Computed values

compound & symmetry & case & functional & remark & axial hyperfine parameter b for ¹⁸³W (with A∥ = a + 2b) [MHz] \\
\hline
ordered Hf0.5Zr0.5O2 & Pc & Al–W defect pair (Al_Zr–W_Hf), polar orthorhombic phase, Hf and Zr in alternate (001) planes, charge -2, spin 3/2, about C1 symmetry, nucleus: W with 6 O at 2.08 to 2.24 Å, part of the defect and with the most spin & DD-PBE0 on HSE06 geometries & transition-metal guests' couplings missed their lab check; the orbital term is left out, and may be large; the isotropic part lacks core polarization & -2.54 \\
m-hafnia & - & W–O defect pair (W_Hf–O_i), charge +1, spin 1/2, about C1 symmetry, nucleus: W with 7 O at 1.87 to 2.29 Å, part of the defect, 3.72 Å from the atom with the most spin & PBEsol on HSE06 geometries & transition-metal guests' couplings missed their lab check; this charge is never the stable one; the isotropic part lacks core polarization & -0.16 \\